Computed values

At the r²SCAN+rVV10 level, Fe(110) [Im-3m] grown on CuInTe₂(110) [I-42d], lattice match 2 (remark: this method failed a lab check: work of separation) shows a work of separation of 1.94 J/m².
At the r²SCAN+rVV10 level, VB(010) [Cmcm] grown on SrN₂O₆(100) [Pa-3] shows a shortest distance across of 1.64 Å and an interface dipole of -1.52 eV.
According to r²SCAN+rVV10, Fe₃Al₂Si₄(001) [Cmcm] grown on CuGaTe₂(103) [I-42d] has a shortest distance across of 2.39 Å and an interface dipole of -0.709 eV.
At the r²SCAN+rVV10 level, CaSc₂O₄(001) [Pnma] grown on LaP(100) [Fm-3m], lattice match 2 shows a work of separation of 0.885 J/m², a shortest distance across of 2.31 Å and an interface dipole of -0.427 eV.
At the r²SCAN+rVV10 level, NaI(110) [Fm-3m] grown on Ag₂GeO₃(011) [P2₁2₁2₁], lattice match 2 shows a work of separation of 1.05 J/m², a shortest distance across of 2.27 Å and an interface dipole of -0.143 eV.
According to r²SCAN+rVV10, MoP(10-11) [P-6m2] grown on Ag₂SiO₃(011) [P2₁2₁2₁] has a shortest distance across of 2.11 Å and an interface dipole of -0.0768 eV.
At the r²SCAN+rVV10 level, Ti(0001) [P6₃/mmc] grown on C(0001) [P6₃/mmc] shows a work of separation of 2.11 J/m², a shortest distance across of 2.19 Å and a contact potential of 0.332 eV.
At the r²SCAN+rVV10 level, Ca₃SiO(100) [Pnma] grown on GaP(110) [F-43m] shows a work of separation of 1.31 J/m², a shortest distance across of 2.25 Å and an interface dipole of -2.88 eV.